Calculated properties

| Formula | Symmetry | System | Method | Substitutional energy [eV] |
|---|---|---|---|---|
| tetragonal K2NaCdF6 | #87 | Hg atom occupying a Cd lattice site, substitution level 1/4 | PBEsol | 1.56 |